DFT results

When trigonal BaMgCdAs2 (P3m1, #156) (temperature: 300, bands: hse06, carriers: electrons, doping: 19) is calculated with AMSET (r2SCAN's bands fitted to HSE06's, with spin-orbit coupling), the S (AMSET, n_e = 10¹⁹ cm⁻³, T = 300 K) is -78 uV/K, the n-type PF_max at 300 K calculated with AMSET is 5.9 μW/(cm K²) and the maximum figure of merit zT under electron doping at 300 K using an assumed lattice thermal conductivity is 0.15.
We ran AMSET (r2SCAN's bands fitted to HSE06's, with spin-orbit coupling) on monoclinic InSCl (P2_1/m, #11) (temperature: 300, bands: hse06, carriers: electrons, doping: 19) and found that its S (AMSET, n_e = 10¹⁹ cm⁻³, T = 300 K) is -161 uV/K.
We ran AMSET (r2SCAN's bands fitted to HSE06's, with spin-orbit coupling) on GaAs (temperature: 300, bands: hse06, carriers: electrons, doping: 19) and found that its S (AMSET, n_e = 10¹⁹ cm⁻³, T = 300 K) is -55 uV/K, its n-type PF_max at 300 K calculated with AMSET is 13.3 μW/(cm K²) and its maximum figure of merit zT under electron doping at 300 K using an assumed lattice thermal conductivity is 0.31.
When tetragonal ordered Mg0.5Zn0.5Te (I-42d, #122) (temperature: 300, carriers: electrons, doping: 19) is calculated with AMSET in r2SCAN with spin-orbit coupling, the S (AMSET, n_e = 10¹⁹ cm⁻³, T = 300 K) is -111 uV/K.
We ran AMSET (r2SCAN's bands fitted to HSE06's, with spin-orbit coupling) on monoclinic ordered BaHg0.5Cd0.5Te2 (P2_1/m, #11) (temperature: 300, bands: hse06, carriers: electrons, doping: 19) and found that its S (AMSET, n_e = 10¹⁹ cm⁻³, T = 300 K) is -195 uV/K.
When trigonal InSi2SCl (P3m1, #156) (temperature: 300, bands: hse06, carriers: electrons, doping: 19) is calculated with AMSET (r2SCAN's bands fitted to HSE06's, with spin-orbit coupling), the S (AMSET, n_e = 10¹⁹ cm⁻³, T = 300 K) is -167 uV/K, the n-type PF_max at 300 K calculated with AMSET is 7.5 μW/(cm K²) and the maximum figure of merit zT under electron doping at 300 K using an assumed lattice thermal conductivity is 0.19.
When trigonal Y2CBr2 (P-3m1, #164) is calculated with AMSET (r2SCAN's bands fitted to HSE06's, with spin-orbit coupling), the S (AMSET, n_e = 10¹⁹ cm⁻³, T = 300 K) is -303 uV/K, the σ (AMSET, n_e = 10¹⁹ cm⁻³, T = 300 K) is 105 S/cm, the Fröhlich scattering rate for electrons in the pristine material at 300 K is 63.2 per ps and the relative contribution of polar optical phonons to electron scattering in the pure crystal at 300 K is 96 %.
When 1T-SnSe2 (P-3m1, #164) is calculated with AMSET (r2SCAN's bands fitted to HSE06's, with spin-orbit coupling), the S (AMSET, n_e = 10¹⁹ cm⁻³, T = 300 K) is -286 uV/K, the Fröhlich scattering rate for electrons in the pristine material at 300 K is 44.1 per ps and the relative contribution of polar optical phonons to electron scattering in the pure crystal at 300 K is 91 %.
When hexagonal Hg3AsS4Cl (P6_3mc, #186) (temperature: 300, bands: hse06, carriers: electrons, doping: 19) is calculated with AMSET (r2SCAN's bands fitted to HSE06's, with spin-orbit coupling), the S (AMSET, n_e = 10¹⁹ cm⁻³, T = 300 K) is -213 uV/K, the n-type PF_max at 300 K calculated with AMSET is 10.4 μW/(cm K²) and the maximum figure of merit zT under electron doping at 300 K using an assumed lattice thermal conductivity is 0.23.